Simulation summary

Q: What does DFT (PBEsol) give for GeSi$_{3}$ (R3)?
A: The calculated band-gap energy is 0.32 eV.

Q: What does MS2 give for an ultrathin sheet of WMoReS$_{6}$?
A: The calculated band-gap energy is 0.00 eV.

Q: What does DFT (PBE) give for Pt$_{3}$PdSi$_{4}$ (Pmc2$_{1}$)?
A: The calculated band-gap energy is 0.00 eV.

Q: What does PBE0@PBE give for Cd$_{5}$ZnS$_{6}$ (R3) (-1% biaxial strain parallel to (0001))?
A: The calculated band-gap energy is 2.95 eV.